Relaxed structures from a DFT study of these cases:
- a 2-atom In cluster on bare InP(110)
- a single In adatom on bare InP(110)
- a 3-atom In cluster on bare InP(110)
- a 4-atom In cluster on bare InP(110)
- a 5-atom In cluster on bare InP(110)
- a 6-atom In cluster on bare InP(110)

They can include metastable forms and reference structures, such as a clean host or a free molecule. Learned potentials proposed many of the starting structures, and made any amorphous part.

A slab (In34P30), relaxed in r2SCAN+rVV10 with the first 24 atoms held:
64
Lattice="12.4857 0 0 0 11.7716 0 0 0 27.3" pbc="T T F"
P 2.081 1.657 2.001
P 6.243 1.657 2.001
P 10.405 1.657 2.001
P 2.081 7.543 2.001
P 6.243 7.543 2.001
P 10.405 7.543 2.001
In 0 0.414 2.651
In 4.162 0.414 2.651
In 8.324 0.414 2.651
In 0 6.3 2.651
In 4.162 6.3 2.651
In 8.324 6.3 2.651
In 2.081 2.927 4.232
In 6.243 2.927 4.232
In 10.405 2.927 4.232
In 2.081 8.813 4.232
In 6.243 8.813 4.232
In 10.405 8.813 4.232
P 0 4.406 4.312
P 4.162 4.406 4.312
P 8.324 4.406 4.312
P 0 10.292 4.312
P 4.162 10.292 4.312
P 8.324 10.292 4.312
P 6.208 1.433 6.345
P 10.45 1.432 6.343
P 2.085 1.502 6.411
In 0.012 5.923 6.398
In 4.156 5.926 6.396
In 8.328 5.955 6.364
P 2.084 7.426 6.412
P 6.245 7.429 6.401
P 10.413 7.43 6.403
In 0.049 11.711 6.427
In 4.122 11.713 6.423
In 8.328 11.77 6.391
P 8.326 4.3 8.268
In 6.167 2.967 8.362
In 10.482 2.963 8.364
In 2.082 3.024 8.502
P 0.006 4.504 8.485
P 4.157 4.508 8.484
P 0.016 10.228 8.541
P 4.149 10.221 8.526
P 8.327 10.365 8.528
In 6.294 8.779 8.603
In 10.361 8.777 8.609
In 2.085 8.642 8.703
In 0.105 0.414 10.091
In 4.057 0.404 10.09
In 8.319 0.531 10.122
In 8.318 5.572 10.411
In 4.157 5.99 10.635
In 12.481 5.97 10.648
P 6.167 1.715 10.675
P 10.473 1.709 10.678
P 10.255 7.348 10.679
P 6.388 7.359 10.681
P 2.085 1.759 10.789
P 2.071 7.415 10.937
In 10.837 4.077 12.048
In 5.79 4.094 12.051
In 8.321 7.388 12.76
In 8.313 4.132 13.361

A slab (In34P30), relaxed in r2SCAN+rVV10 with the first 24 atoms held:
64
Lattice="12.4857 0 0 0 11.7716 0 0 0 27.3" pbc="T T F"
P 2.081 1.657 2.001
P 6.243 1.657 2.001
P 10.405 1.657 2.001
P 2.081 7.543 2.001
P 6.243 7.543 2.001
P 10.405 7.543 2.001
In 0 0.414 2.651
In 4.162 0.414 2.651
In 8.324 0.414 2.651
In 0 6.3 2.651
In 4.162 6.3 2.651
In 8.324 6.3 2.651
In 2.081 2.927 4.232
In 6.243 2.927 4.232
In 10.405 2.927 4.232
In 2.081 8.813 4.232
In 6.243 8.813 4.232
In 10.405 8.813 4.232
P 0 4.406 4.312
P 4.162 4.406 4.312
P 8.324 4.406 4.312
P 0 10.292 4.312
P 4.162 10.292 4.312
P 8.324 10.292 4.312
P 6.238 7.318 6.34
In 4.14 0.046 6.393
In 12.484 0.02 6.408
In 8.323 0.078 6.356
P 2.065 1.546 6.419
P 6.229 1.545 6.406
P 10.416 1.546 6.41
In 0.039 5.822 6.434
In 4.142 5.847 6.412
In 8.35 5.878 6.39
P 10.453 7.337 6.363
P 2.081 7.371 6.395
P 8.306 10.251 8.29
In 10.397 8.848 8.416
In 6.182 8.864 8.35
P 4.142 10.345 8.43
P 4.174 4.386 8.537
P 8.342 4.428 8.507
In 2.083 8.868 8.489
P 12.475 10.326 8.507
In 6.285 2.905 8.603
In 10.399 2.873 8.639
P 0.023 4.379 8.57
In 2.135 2.813 8.689
In -0.001 6.342 10.149
In 4.009 6.328 10.112
In 8.285 6.34 10.113
In 0.048 0.419 10.263
In 8.484 11.557 10.427
P 6.35 1.363 10.596
P 6.156 7.595 10.644
P 10.332 7.635 10.74
In 4.204 11.604 10.687
P 10.352 1.537 10.79
P 2.024 7.661 10.805
P 2.218 1.492 10.877
In 5.942 9.821 12.221
In 9.091 9.489 12.521
In 7.369 1.025 13.009
In 7.622 10.178 15.012

A slab (In34P30), relaxed in r2SCAN+rVV10 with the first 24 atoms held:
64
Lattice="12.4857 0 0 0 11.7716 0 0 0 27.3" pbc="T T F"
P 2.081 1.657 2.001
P 6.243 1.657 2.001
P 10.405 1.657 2.001
P 2.081 7.543 2.001
P 6.243 7.543 2.001
P 10.405 7.543 2.001
In 0 0.414 2.651
In 4.162 0.414 2.651
In 8.324 0.414 2.651
In 0 6.3 2.651
In 4.162 6.3 2.651
In 8.324 6.3 2.651
In 2.081 2.927 4.232
In 6.243 2.927 4.232
In 10.405 2.927 4.232
In 2.081 8.813 4.232
In 6.243 8.813 4.232
In 10.405 8.813 4.232
P 0 4.406 4.312
P 4.162 4.406 4.312
P 8.324 4.406 4.312
P 0 10.292 4.312
P 4.162 10.292 4.312
P 8.324 10.292 4.312
P 6.216 1.437 6.32
In 8.348 0.029 6.375
P 2.079 1.529 6.419
P 10.446 1.481 6.372
In 0.003 5.87 6.421
In 4.14 5.885 6.425
In 8.329 5.928 6.369
P 2.066 7.402 6.427
P 6.222 7.377 6.356
P 10.424 7.392 6.385
In 0.033 11.744 6.432
In 4.115 11.753 6.402
P 8.304 4.343 8.328
In 6.25 2.852 8.412
In 6.296 8.839 8.442
P 8.321 10.374 8.437
In 10.336 2.855 8.529
P 4.22 4.444 8.528
P 12.441 4.375 8.516
In 10.352 8.863 8.486
P 4.162 10.288 8.506
In 2.108 2.993 8.561
In 2.108 8.762 8.636
P 0.006 10.301 8.572
In 4.051 0.427 10.145
In 12.458 0.477 10.212
In 0.074 6.268 10.191
In 8.258 5.723 10.428
P 6.269 1.517 10.642
In 4.281 6.075 10.559
P 10.316 7.384 10.589
P 6.417 7.534 10.591
In 8.317 11.601 10.709
P 10.251 1.602 10.791
P 2.047 1.738 10.831
P 2.151 7.479 10.879
In 6.107 3.938 11.832
In 8.185 8.957 12.155
In 9.037 3.331 12.772
In 9.463 6.421 13.126

A slab (In34P30), relaxed in r2SCAN+rVV10 with the first 24 atoms held:
64
Lattice="12.4857 0 0 0 11.7716 0 0 0 27.3" pbc="T T F"
P 2.081 1.657 2.001
P 6.243 1.657 2.001
P 10.405 1.657 2.001
P 2.081 7.543 2.001
P 6.243 7.543 2.001
P 10.405 7.543 2.001
In 0 0.414 2.651
In 4.162 0.414 2.651
In 8.324 0.414 2.651
In 0 6.3 2.651
In 4.162 6.3 2.651
In 8.324 6.3 2.651
In 2.081 2.927 4.232
In 6.243 2.927 4.232
In 10.405 2.927 4.232
In 2.081 8.813 4.232
In 6.243 8.813 4.232
In 10.405 8.813 4.232
P 0 4.406 4.312
P 4.162 4.406 4.312
P 8.324 4.406 4.312
P 0 10.292 4.312
P 4.162 10.292 4.312
P 8.324 10.292 4.312
P 2.051 1.436 6.319
In 4.182 0.027 6.376
P 6.278 1.48 6.37
P 10.398 1.527 6.418
In 4.166 5.929 6.368
In 8.327 5.871 6.42
In 12.463 5.886 6.423
P 2.059 7.377 6.355
P 6.26 7.391 6.385
P 10.389 7.402 6.428
In 8.352 11.746 6.43
In 12.436 11.754 6.401
P 4.143 4.347 8.328
In 2.095 2.853 8.408
In 2.134 8.84 8.439
P 4.157 10.371 8.438
In 6.171 2.857 8.521
P 0.06 4.445 8.528
P 8.281 4.371 8.512
In 6.185 8.861 8.485
P 0 10.291 8.504
In 10.434 2.993 8.559
In 10.428 8.771 8.63
P 8.324 10.302 8.569
In 12.379 0.43 10.142
In 8.299 0.478 10.207
In 8.39 6.266 10.182
In 4.084 5.715 10.441
In 0.106 6.103 10.535
P 2.112 1.516 10.637
P 6.148 7.376 10.589
P 2.25 7.536 10.59
In 4.156 11.583 10.723
P 6.087 1.596 10.775
P 10.372 1.738 10.828
P 10.459 7.488 10.873
In 1.913 3.941 11.814
In 4.024 8.944 12.174
In 4.877 3.294 12.751
In 5.335 6.413 13.132

A slab (In34P30), relaxed in r2SCAN+rVV10 with the first 24 atoms held:
64
Lattice="12.4857 0 0 0 11.7716 0 0 0 27.3" pbc="T T F"
P 2.081 1.657 2.001
P 6.243 1.657 2.001
P 10.405 1.657 2.001
P 2.081 7.543 2.001
P 6.243 7.543 2.001
P 10.405 7.543 2.001
In 0 0.414 2.651
In 4.162 0.414 2.651
In 8.324 0.414 2.651
In 0 6.3 2.651
In 4.162 6.3 2.651
In 8.324 6.3 2.651
In 2.081 2.927 4.232
In 6.243 2.927 4.232
In 10.405 2.927 4.232
In 2.081 8.813 4.232
In 6.243 8.813 4.232
In 10.405 8.813 4.232
P 0 4.406 4.312
P 4.162 4.406 4.312
P 8.324 4.406 4.312
P 0 10.292 4.312
P 4.162 10.292 4.312
P 8.324 10.292 4.312
In 4.127 0.037 6.368
In 8.368 0.037 6.369
P 2.047 1.527 6.404
P 6.248 1.473 6.36
P 10.446 1.529 6.404
In 0.003 5.873 6.419
In 4.152 5.883 6.41
In 8.339 5.884 6.41
P 2.079 7.377 6.386
P 6.246 7.359 6.351
P 10.414 7.377 6.385
In 0.003 11.738 6.425
In 6.245 8.878 8.383
P 4.146 10.317 8.429
P 8.343 10.319 8.432
In 6.245 2.876 8.504
P 4.193 4.389 8.454
P 8.296 4.393 8.456
In 2.131 8.766 8.542
In 10.355 8.762 8.545
P 0 10.216 8.515
In 2.09 2.948 8.568
In 10.399 2.949 8.569
P 0.002 4.463 8.565
In 4.172 0.401 10.135
In 8.31 0.401 10.137
In 12.484 0.394 10.118
In 0 6.328 10.315
In 4.308 5.721 10.626
In 8.168 5.719 10.63
P 2.26 7.398 10.719
P 10.223 7.388 10.717
P 6.24 7.934 10.711
P 2.079 1.635 10.784
P 10.404 1.635 10.784
P 6.241 1.655 10.783
In 4.214 8.523 12.412
In 8.274 8.51 12.416
In 6.24 5.826 12.746
In 6.239 8.291 14.785

A slab (In34P30), relaxed in r2SCAN+rVV10 with the first 24 atoms held:
64
Lattice="12.4857 0 0 0 11.7716 0 0 0 27.3" pbc="T T F"
P 2.081 1.657 2.001
P 6.243 1.657 2.001
P 10.405 1.657 2.001
P 2.081 7.543 2.001
P 6.243 7.543 2.001
P 10.405 7.543 2.001
In 0 0.414 2.651
In 4.162 0.414 2.651
In 8.324 0.414 2.651
In 0 6.3 2.651
In 4.162 6.3 2.651
In 8.324 6.3 2.651
In 2.081 2.927 4.232
In 6.243 2.927 4.232
In 10.405 2.927 4.232
In 2.081 8.813 4.232
In 6.243 8.813 4.232
In 10.405 8.813 4.232
P 0 4.406 4.312
P 4.162 4.406 4.312
P 8.324 4.406 4.312
P 0 10.292 4.312
P 4.162 10.292 4.312
P 8.324 10.292 4.312
P 6.223 7.346 6.344
In 8.316 0.017 6.398
P 2.071 1.513 6.409
P 6.222 1.486 6.361
P 10.413 1.487 6.362
In 0.051 5.851 6.424
In 4.131 5.865 6.409
In 8.345 5.936 6.359
P 2.083 7.417 6.426
P 10.461 7.369 6.375
In 0.007 11.76 6.427
In 4.134 11.768 6.417
P 8.311 4.446 8.396
In 6.207 8.822 8.41
P 8.289 10.278 8.417
In 6.287 2.861 8.508
In 10.371 2.92 8.472
P 0.041 4.346 8.521
P 4.185 4.373 8.503
In 10.348 8.829 8.468
In 2.094 8.916 8.546
P 4.184 10.371 8.515
In 2.16 2.805 8.646
P 12.437 10.349 8.578
In 0.059 6.266 10.137
In 4.029 6.286 10.118
In 0.105 0.492 10.293
In 8.261 5.953 10.473
P 10.284 1.558 10.639
P 6.191 7.478 10.645
In 8.372 11.575 10.624
P 6.43 1.557 10.687
P 10.333 7.426 10.663
P 2.04 7.615 10.811
In 4.259 11.624 10.838
P 2.26 1.569 10.902
In 8.26 3.238 11.506
In 6.161 9.716 12.168
In 9.406 9.148 12.516
In 8.084 11.348 13.737

A slab (In34P30), relaxed in PBEsol with the first 24 atoms held:
64
Lattice="12.4857 0 0 0 11.7716 0 0 0 27.3" pbc="T T F"
P 2.081 1.657 2.001
P 6.243 1.657 2.001
P 10.405 1.657 2.001
P 2.081 7.543 2.001
P 6.243 7.543 2.001
P 10.405 7.543 2.001
In 0 0.414 2.651
In 4.162 0.414 2.651
In 8.324 0.414 2.651
In 0 6.3 2.651
In 4.162 6.3 2.651
In 8.324 6.3 2.651
In 2.081 2.927 4.232
In 6.243 2.927 4.232
In 10.405 2.927 4.232
In 2.081 8.813 4.232
In 6.243 8.813 4.232
In 10.405 8.813 4.232
P 0 4.406 4.312
P 4.162 4.406 4.312
P 8.324 4.406 4.312
P 0 10.292 4.312
P 4.162 10.292 4.312
P 8.324 10.292 4.312
P 6.218 1.441 6.317
In 8.348 0.035 6.364
P 2.079 1.533 6.412
P 10.445 1.484 6.365
In 0.006 5.878 6.41
In 4.138 5.893 6.411
In 8.331 5.935 6.359
P 2.068 7.408 6.42
P 6.224 7.378 6.351
P 10.425 7.394 6.382
In 0.033 11.752 6.421
In 4.116 11.762 6.393
P 8.308 4.342 8.313
In 6.251 2.855 8.408
In 6.292 8.846 8.426
P 8.319 10.375 8.424
In 10.343 2.856 8.516
In 2.109 2.998 8.545
P 4.223 4.446 8.509
P 12.442 4.38 8.499
In 10.353 8.868 8.476
P 4.163 10.294 8.491
In 2.104 8.775 8.617
P 0.003 10.305 8.553
In 4.055 0.449 10.109
In 0.07 6.289 10.15
In 12.465 0.493 10.172
In 8.256 5.748 10.388
In 4.267 6.115 10.495
P 6.273 1.533 10.642
P 10.308 7.396 10.585
P 6.417 7.545 10.578
In 8.314 11.62 10.676
P 10.254 1.603 10.774
P 2.05 1.751 10.811
P 2.14 7.501 10.861
In 6.096 3.986 11.765
In 8.2 8.972 12.111
In 9.033 3.346 12.681
In 9.44 6.423 13.095

A slab (In34P30), relaxed in rev-vdW-DF2 with the first 24 atoms held:
64
Lattice="12.4857 0 0 0 11.7716 0 0 0 27.3" pbc="T T F"
P 2.081 1.657 2.001
P 6.243 1.657 2.001
P 10.405 1.657 2.001
P 2.081 7.543 2.001
P 6.243 7.543 2.001
P 10.405 7.543 2.001
In 0 0.414 2.651
In 4.162 0.414 2.651
In 8.324 0.414 2.651
In 0 6.3 2.651
In 4.162 6.3 2.651
In 8.324 6.3 2.651
In 2.081 2.927 4.232
In 6.243 2.927 4.232
In 10.405 2.927 4.232
In 2.081 8.813 4.232
In 6.243 8.813 4.232
In 10.405 8.813 4.232
P 0 4.406 4.312
P 4.162 4.406 4.312
P 8.324 4.406 4.312
P 0 10.292 4.312
P 4.162 10.292 4.312
P 8.324 10.292 4.312
In 8.339 0.015 6.41
P 6.217 1.458 6.363
P 10.437 1.489 6.395
In 0.011 5.864 6.45
In 8.335 5.911 6.407
P 6.229 7.377 6.383
P 10.428 7.395 6.414
In 4.119 11.75 6.435
P 2.079 1.54 6.451
In 4.145 5.872 6.456
P 2.075 7.409 6.452
In 0.028 11.746 6.455
P 8.319 4.368 8.423
In 6.275 2.845 8.503
In 6.302 8.808 8.506
P 8.312 10.376 8.506
In 10.342 2.84 8.581
In 2.115 2.979 8.629
P 12.446 4.382 8.571
P 4.227 4.454 8.601
In 10.333 8.838 8.551
P 4.172 10.29 8.56
P 12.479 10.297 8.606
In 2.097 8.771 8.674
In 0.014 0.444 10.3
In 4.085 0.416 10.253
In 0.044 6.271 10.281
In 8.258 5.705 10.587
In 4.22 6.181 10.569
P 10.292 7.417 10.728
P 6.41 7.543 10.709
P 6.308 1.534 10.766
P 10.276 1.57 10.845
In 8.329 11.547 10.834
P 2.07 1.754 10.942
P 2.099 7.556 10.981
In 5.999 3.993 11.958
In 8.177 8.95 12.398
In 9.076 3.175 12.852
In 9.609 6.38 13.33

A slab (In34P30), relaxed in PBEsol with the first 24 atoms held:
64
Lattice="12.4857 0 0 0 11.7716 0 0 0 27.3" pbc="T T F"
P 2.081 1.657 2.001
P 6.243 1.657 2.001
P 10.405 1.657 2.001
P 2.081 7.543 2.001
P 6.243 7.543 2.001
P 10.405 7.543 2.001
In 0 0.414 2.651
In 4.162 0.414 2.651
In 8.324 0.414 2.651
In 0 6.3 2.651
In 4.162 6.3 2.651
In 8.324 6.3 2.651
In 2.081 2.927 4.232
In 6.243 2.927 4.232
In 10.405 2.927 4.232
In 2.081 8.813 4.232
In 6.243 8.813 4.232
In 10.405 8.813 4.232
P 0 4.406 4.312
P 4.162 4.406 4.312
P 8.324 4.406 4.312
P 0 10.292 4.312
P 4.162 10.292 4.312
P 8.324 10.292 4.312
P 6.241 1.47 6.347
P 6.241 7.357 6.345
In 4.119 0.044 6.36
In 8.363 0.044 6.359
P 2.044 1.532 6.397
P 10.439 1.532 6.397
In -0.001 5.881 6.408
In 4.146 5.892 6.396
In 8.338 5.892 6.396
P 2.073 7.38 6.379
P 10.409 7.38 6.379
In -0.001 11.752 6.412
P 4.194 4.391 8.435
P 8.29 4.389 8.434
In 6.242 8.882 8.368
P 4.148 10.319 8.416
P 8.336 10.318 8.414
In 6.242 2.879 8.477
P -0.001 4.463 8.543
In 2.128 8.777 8.526
In 10.358 8.779 8.525
P 0 10.223 8.49
In 2.09 2.957 8.553
In 10.395 2.956 8.553
In 0.001 0.411 10.072
In 4.178 0.418 10.1
In 8.309 0.417 10.099
In 0 6.351 10.27
In 4.353 5.761 10.579
In 8.136 5.761 10.577
P 2.272 7.391 10.683
P 10.216 7.396 10.683
P 6.244 7.974 10.717
P 2.081 1.64 10.758
P 10.406 1.639 10.758
P 6.244 1.678 10.756
In 4.17 8.465 12.387
In 8.318 8.468 12.386
In 6.244 5.847 12.733
In 6.247 8.417 14.631

A slab (In34P30), relaxed in rev-vdW-DF2 with the first 24 atoms held:
64
Lattice="12.4857 0 0 0 11.7716 0 0 0 27.3" pbc="T T F"
P 2.081 1.657 2.001
P 6.243 1.657 2.001
P 10.405 1.657 2.001
P 2.081 7.543 2.001
P 6.243 7.543 2.001
P 10.405 7.543 2.001
In 0 0.414 2.651
In 4.162 0.414 2.651
In 8.324 0.414 2.651
In 0 6.3 2.651
In 4.162 6.3 2.651
In 8.324 6.3 2.651
In 2.081 2.927 4.232
In 6.243 2.927 4.232
In 10.405 2.927 4.232
In 2.081 8.813 4.232
In 6.243 8.813 4.232
In 10.405 8.813 4.232
P 0 4.406 4.312
P 4.162 4.406 4.312
P 8.324 4.406 4.312
P 0 10.292 4.312
P 4.162 10.292 4.312
P 8.324 10.292 4.312
In 4.124 0.03 6.4
In 8.361 0.03 6.4
P 2.047 1.539 6.434
P 6.242 1.48 6.386
P 10.438 1.539 6.434
In 0 5.867 6.449
In 4.148 5.872 6.441
In 8.337 5.872 6.441
P 2.075 7.383 6.412
P 6.242 7.362 6.38
P 10.409 7.383 6.412
In 0 11.743 6.45
P 4.197 4.404 8.526
P 8.288 4.403 8.526
In 6.243 8.839 8.463
P 4.155 10.319 8.486
P 8.33 10.319 8.485
In 2.096 2.939 8.631
In 6.243 2.863 8.559
In 10.39 2.939 8.632
P 0 4.462 8.616
In 2.13 8.761 8.593
In 10.356 8.762 8.593
P 0 10.23 8.559
In 0.001 0.389 10.216
In 4.177 0.391 10.236
In 8.309 0.391 10.236
In 0.001 6.318 10.413
In 4.326 5.718 10.741
In 8.161 5.718 10.74
P 2.268 7.412 10.797
P 10.219 7.413 10.796
P 2.083 1.658 10.894
P 6.243 1.685 10.888
P 10.403 1.657 10.894
P 6.243 7.978 10.854
In 4.163 8.581 12.534
In 8.326 8.58 12.534
In 6.244 5.827 12.926
In 6.245 8.416 14.914

A slab (In35P30, net moment 1 μB), relaxed in r2SCAN+rVV10 with the first 24 atoms held:
65
Lattice="12.4857 0 0 0 11.7716 0 0 0 27.3" pbc="T T F"
P 2.081 1.657 2.001
P 6.243 1.657 2.001
P 10.405 1.657 2.001
P 2.081 7.543 2.001
P 6.243 7.543 2.001
P 10.405 7.543 2.001
In 0 0.414 2.651
In 4.162 0.414 2.651
In 8.324 0.414 2.651
In 0 6.3 2.651
In 4.162 6.3 2.651
In 8.324 6.3 2.651
In 2.081 2.927 4.232
In 6.243 2.927 4.232
In 10.405 2.927 4.232
In 2.081 8.813 4.232
In 6.243 8.813 4.232
In 10.405 8.813 4.232
P 0 4.406 4.312
P 4.162 4.406 4.312
P 8.324 4.406 4.312
P 0 10.292 4.312
P 4.162 10.292 4.312
P 8.324 10.292 4.312
P 6.2 7.335 6.345
P 10.438 7.332 6.347
In 0.022 0.016 6.407
In 4.156 0.023 6.403
In 8.316 0.039 6.388
P 2.084 1.527 6.417
P 6.239 1.527 6.406
P 10.415 1.502 6.364
In 0.044 5.844 6.42
In 4.117 5.834 6.428
In 8.312 5.913 6.372
P 2.079 7.395 6.411
In 6.24 8.792 8.419
In 10.425 8.818 8.402
P 8.324 10.243 8.372
In 10.364 2.955 8.461
P 4.136 4.334 8.533
P 0.034 4.367 8.534
P 8.325 4.51 8.463
In 2.071 8.908 8.511
P 4.186 10.327 8.461
P 12.457 10.372 8.502
In 6.306 2.941 8.561
In 2.075 2.748 8.702
In 0.106 6.321 10.115
In 4.081 6.283 10.107
In 8.382 11.586 10.513
In 4.148 0.023 10.594
P 10.298 1.588 10.593
In 8.397 5.97 10.598
In 12.482 0.073 10.667
P 6.347 1.486 10.675
P 6.251 7.462 10.671
P 10.45 7.552 10.675
P 2.107 7.639 10.793
P 2.096 1.497 10.939
In 8.731 3.335 11.889
In 5.743 9.775 11.97
In 10.784 9.894 12.014
In 7.47 1.027 13.184
In 8.261 9.855 13.36

A slab (In35P30, net moment 1 μB), relaxed in r2SCAN+rVV10 with the first 24 atoms held:
65
Lattice="12.4857 0 0 0 11.7716 0 0 0 27.3" pbc="T T F"
P 2.081 1.657 2.001
P 6.243 1.657 2.001
P 10.405 1.657 2.001
P 2.081 7.543 2.001
P 6.243 7.543 2.001
P 10.405 7.543 2.001
In 0 0.414 2.651
In 4.162 0.414 2.651
In 8.324 0.414 2.651
In 0 6.3 2.651
In 4.162 6.3 2.651
In 8.324 6.3 2.651
In 2.081 2.927 4.232
In 6.243 2.927 4.232
In 10.405 2.927 4.232
In 2.081 8.813 4.232
In 6.243 8.813 4.232
In 10.405 8.813 4.232
P 0 4.406 4.312
P 4.162 4.406 4.312
P 8.324 4.406 4.312
P 0 10.292 4.312
P 4.162 10.292 4.312
P 8.324 10.292 4.312
P 2.067 1.45 6.337
In 4.182 0.024 6.377
P 6.296 1.462 6.353
P 10.411 1.52 6.422
In 4.156 5.934 6.365
In 8.326 5.882 6.422
In 12.456 5.896 6.408
P 2.057 7.386 6.368
P 6.255 7.396 6.386
P 10.389 7.414 6.422
In 8.374 11.728 6.433
In 12.463 11.742 6.416
P 4.131 4.354 8.333
In 2.042 2.899 8.416
In 6.193 2.901 8.447
P 4.157 10.358 8.433
In 10.415 3.021 8.537
P 0.026 4.467 8.488
In 2.157 8.779 8.505
In 6.187 8.823 8.518
P 0.033 10.274 8.533
P 8.27 4.437 8.552
P 8.343 10.264 8.564
In 10.47 8.73 8.656
In 12.381 0.441 10.136
In 8.361 0.441 10.172
In 8.415 6.348 10.249
In 4.237 5.778 10.405
P 6.106 1.541 10.652
P 2.072 1.613 10.67
In 0.125 5.859 10.692
P 2.28 7.459 10.676
P 6.167 7.469 10.704
In 4.072 11.66 10.652
P 10.374 1.759 10.82
P 10.559 7.45 10.888
In 1.834 3.919 12.109
In 4.077 9.093 12.064
In 5.158 3.393 12.326
In 4.091 6.602 13.483
In 3.558 3.914 14.65

A slab (In35P30, net moment 1 μB), relaxed in PBEsol with the first 24 atoms held:
65
Lattice="12.4857 0 0 0 11.7716 0 0 0 27.3" pbc="T T F"
P 2.081 1.657 2.001
P 6.243 1.657 2.001
P 10.405 1.657 2.001
P 2.081 7.543 2.001
P 6.243 7.543 2.001
P 10.405 7.543 2.001
In 0 0.414 2.651
In 4.162 0.414 2.651
In 8.324 0.414 2.651
In 0 6.3 2.651
In 4.162 6.3 2.651
In 8.324 6.3 2.651
In 2.081 2.927 4.232
In 6.243 2.927 4.232
In 10.405 2.927 4.232
In 2.081 8.813 4.232
In 6.243 8.813 4.232
In 10.405 8.813 4.232
P 0 4.406 4.312
P 4.162 4.406 4.312
P 8.324 4.406 4.312
P 0 10.292 4.312
P 4.162 10.292 4.312
P 8.324 10.292 4.312
P 6.2 7.338 6.339
P 10.437 7.332 6.337
In 0.019 0.025 6.396
In 4.155 0.031 6.389
In 8.32 0.046 6.376
P 2.084 1.533 6.413
P 6.239 1.526 6.396
P 10.415 1.509 6.363
In 4.117 5.843 6.42
In 0.042 5.85 6.412
In 8.312 5.918 6.363
P 2.078 7.398 6.403
P 8.326 10.236 8.347
In 6.241 8.791 8.413
In 10.421 8.805 8.396
P 4.186 10.328 8.44
In 6.311 2.952 8.536
In 10.356 2.96 8.462
P 4.144 4.348 8.525
P 0.028 4.372 8.52
P 8.326 4.519 8.455
In 2.07 8.91 8.495
P 12.452 10.367 8.482
In 2.076 2.777 8.68
In 0.113 6.34 10.082
In 4.095 6.317 10.08
In 4.143 0.08 10.514
In 8.389 11.573 10.481
In 12.483 0.123 10.591
P 6.371 1.488 10.65
P 10.284 1.583 10.587
In 8.386 5.963 10.601
P 6.261 7.493 10.672
P 10.447 7.546 10.665
P 2.111 7.658 10.774
P 2.095 1.529 10.918
In 8.627 3.3 11.862
In 5.77 9.863 11.897
In 10.796 9.92 11.927
In 7.478 0.945 13.17
In 8.289 9.777 13.326

A slab (In35P30, net moment 1 μB), relaxed in rev-vdW-DF2 with the first 24 atoms held:
65
Lattice="12.4857 0 0 0 11.7716 0 0 0 27.3" pbc="T T F"
P 2.081 1.657 2.001
P 6.243 1.657 2.001
P 10.405 1.657 2.001
P 2.081 7.543 2.001
P 6.243 7.543 2.001
P 10.405 7.543 2.001
In 0 0.414 2.651
In 4.162 0.414 2.651
In 8.324 0.414 2.651
In 0 6.3 2.651
In 4.162 6.3 2.651
In 8.324 6.3 2.651
In 2.081 2.927 4.232
In 6.243 2.927 4.232
In 10.405 2.927 4.232
In 2.081 8.813 4.232
In 6.243 8.813 4.232
In 10.405 8.813 4.232
P 0 4.406 4.312
P 4.162 4.406 4.312
P 8.324 4.406 4.312
P 0 10.292 4.312
P 4.162 10.292 4.312
P 8.324 10.292 4.312
In 0.02 0.002 6.441
In 4.157 0.01 6.432
In 8.32 0.022 6.423
P 2.084 1.53 6.442
P 6.241 1.525 6.429
P 10.416 1.506 6.395
In 0.038 5.845 6.447
In 8.313 5.903 6.406
P 10.434 7.349 6.378
P 2.079 7.407 6.44
P 6.203 7.352 6.38
In 4.122 5.837 6.454
In 10.353 2.923 8.538
P 8.33 4.508 8.524
In 6.247 8.776 8.501
In 10.42 8.797 8.482
P 4.188 10.337 8.531
P 8.325 10.251 8.451
In 6.318 2.922 8.611
P 4.149 4.339 8.577
P 0.021 4.37 8.577
In 2.073 8.891 8.578
P 12.458 10.375 8.572
In 2.072 2.769 8.73
In 0.113 6.303 10.216
In 4.096 6.267 10.211
In 4.12 0.111 10.623
In 8.369 11.556 10.646
In 0.008 0.127 10.72
P 10.286 1.581 10.709
In 8.402 5.924 10.709
P 6.352 1.506 10.78
P 6.272 7.468 10.784
P 10.446 7.542 10.777
P 2.118 7.652 10.901
P 2.087 1.595 11.03
In 8.654 3.285 12.099
In 5.672 9.813 12.077
In 10.817 9.91 12.14
In 7.346 0.913 13.393
In 8.25 9.635 13.547

A slab (In35P30, net moment 1 μB), relaxed in PBEsol with the first 24 atoms held:
65
Lattice="12.4857 0 0 0 11.7716 0 0 0 27.3" pbc="T T F"
P 2.081 1.657 2.001
P 6.243 1.657 2.001
P 10.405 1.657 2.001
P 2.081 7.543 2.001
P 6.243 7.543 2.001
P 10.405 7.543 2.001
In 0 0.414 2.651
In 4.162 0.414 2.651
In 8.324 0.414 2.651
In 0 6.3 2.651
In 4.162 6.3 2.651
In 8.324 6.3 2.651
In 2.081 2.927 4.232
In 6.243 2.927 4.232
In 10.405 2.927 4.232
In 2.081 8.813 4.232
In 6.243 8.813 4.232
In 10.405 8.813 4.232
P 0 4.406 4.312
P 4.162 4.406 4.312
P 8.324 4.406 4.312
P 0 10.292 4.312
P 4.162 10.292 4.312
P 8.324 10.292 4.312
P 2.063 1.45 6.331
P 6.292 1.462 6.345
In 4.179 0.03 6.367
P 10.406 1.522 6.414
In 4.154 5.943 6.354
In 8.328 5.891 6.411
In 12.452 5.904 6.396
P 2.053 7.388 6.364
P 6.253 7.396 6.38
P 10.388 7.421 6.417
In 8.37 11.735 6.423
In 12.458 11.751 6.407
P 4.128 4.343 8.306
In 2.035 2.9 8.406
In 6.199 2.905 8.431
P 4.157 10.355 8.42
In 10.417 3.027 8.519
P 8.274 4.439 8.531
P 0.026 4.473 8.47
In 2.154 8.785 8.496
In 6.184 8.823 8.508
P 0.035 10.28 8.519
P 8.337 10.264 8.545
In 10.467 8.746 8.643
In 8.362 0.461 10.131
In 12.381 0.465 10.099
In 8.417 6.365 10.208
In 4.23 5.78 10.359
P 6.104 1.559 10.631
In 0.131 5.888 10.647
In 4.073 11.689 10.618
P 2.068 1.631 10.664
P 2.291 7.463 10.667
P 6.156 7.459 10.694
P 10.374 1.773 10.795
P 10.558 7.462 10.871
In 4.098 9.104 11.998
In 1.862 3.962 12.057
In 5.141 3.391 12.301
In 4.143 6.599 13.394
In 3.571 3.951 14.631
